Q: What does r²SCAN+rVV10 give for TlIn2GaTe4 in I222?
A: The energy of formation is -0.41 eV per atom.

Q: What does r²SCAN+rVV10 give for Na2GeS3 in P-1, #2?
A: The net moment is 0.00 μB per atom.